Simulation summary

tetragonal Ca2MgPd3Sb4 [P-4m2], Sc on the Ca site (Sc_{Ca}), 1/8 substitution by DFT-r2SCAN → substitution energy 0.99 eV
Sc2Pd2Ge [C2/c], (110) surface, 9.5 Å film by SG4 (remark: doubtful: it includes the strain energy of another functional's geometry) → specific surface energy 1.69 J/m2
ScAgSe2 [P-3m1], (10-10) surface, 10.0 Å film by DFT-PBEsol → theoretical electronic band gap 0.58 eV
monoclinic Sr2Ag2Ge [C2/c], (010) face, film 11.9 angstroms in thickness by SOGGA → average DOS within approximately ±0.2 eV of the Fermi level 0.453 states/eV per atom
SnAt2, In on the Sn site (In_{Sn}) in a sheet, 1/12 substitution by HISS (remark: doubtful) → theoretical largest spacing between adjacent energy levels near the Fermi level 0.794 eV
Pd2Te2SeS, B substituting for Se in a sheet, 1 in 4 by r²SCAN+D3(BJ) (remark: doubtful) → work function Φ 6.26 eV
monoclinic CuHgO2 [C2/m], (010) face, film 4.5 angstroms in thickness by DFT-PBEsol → average nearest-neighbor distance 1.906 Å, film thickness t from the outermost nuclear positions 2.822 Å, shortest interatomic contact 1.866 Å
rhombohedral Pd3Te8 [R-3], neutral Te-on-Pd antisite defect (Te_{Pd}), supercell of 33 atoms by rev-vdW-DF2 → average DOS within approximately ±0.4 eV of the Fermi level 0.527 states/eV per atom
monoclinic ordered GaSe0.25S0.75 [C2/m], nanosheet, 1 monolayer by r²SCAN+D3(BJ)-ATM → electron affinity χ 3.52 eV
Pt3Ag2, (0001) film, about 12 Å thick, with Ni for the outermost Pt by HSE12s → theoretical electronic band gap 0.00 eV
rhombohedral Ag6AsPO8 [R3] by HLE16 → electron effective mass m* 0.47 m_e
triclinic Li2TlMnBr6 [P-1], neutral vacant Br site (Va_{Br}) (site 3 of 3), vs. pure elements, 30 atoms/cell by r²SCAN+rVV10 → defect formation energy 1.10 eV
hexagonal La2PdCuGe2 [P-6m2] by DFT-r2SCAN → E_form -0.88 eV per atom
monoclinic Mn2TiS4 [Cm], (010) face, film 6.4 angstroms in thickness by DFT-PBEsol → net magnetic moment μ 0.83 μB per atom
trigonal HfPt2S2Se4 [P3m1], neutral vacant Se site (Va_{Se}) (site 3 of 4), vs. pure elements, 36 atoms/cell by DFT (LDA) (remark: doubtful: it includes the strain energy of another functional's geometry) → defect formation energy 2.02 eV
chalcopyrite cadmium germanium arsenide, Cr on the Ge site (Cr_{Ge}), 25% Cr doping by TASK → total spin moment per cell 2 Bohr magnetons, maximum site-projected spin moment 2.929 Bohr magnetons
rhombohedral Sr2IrZn [R3m], (11-20) face, film 6.5 angstroms in thickness by DFT-HSE06 → theoretical electronic band gap 0.00 eV
monoclinic PtTa2S6 [C2/m], P on the S site (P_{S}) (site 1 of 3), 1/18 substitution by SOGGA → average DOS within approximately ±0.4 eV of the Fermi level 0.196 states/eV per atom
CuAsF5 [C2/c], sheet, 2 layers by HLE16 (remark: not the ground state; doubtful) → work function Φ 10.40 eV
La3NiCu3 [C2/m], (001) surface, 14.5 Å film by DFT-PBEsol → work function Φ 3.05 eV
V3C2 [Cmcm], (010) surface, 4.6 Å film by DFT-r2SCAN → specific surface energy 3.87 J/m2
Ag2FeSiS4 [Pc], Bi substituting for Si, 1 in 4 by DFT-r2SCAN → a-axis length 6.543 Å, length of lattice vector b 6.695 Å, unit-cell parameter c 10.12 Å, doped-site bond distance d_avg, averaged over the 4 nearest neighbours 2.650 Å, atomic volume change ΔΩ/Ω0 3.642 %
tetragonal Hf4PdGa [P4/mcc], Cd on the Pd site (Cd_{Pd}), 1/4 substitution by PBEsol+DMFT → maximum long-time d-shell magnetic moment in the paramagnetic phase 0.019 Bohr magnetons, instantaneous d-shell moment (maximum over sites) 0.823 Bohr magnetons
monoclinic Eu2ZnCu3Ga4 [Cm] by DFT-HSE06 → theoretical electronic band gap 0.00 eV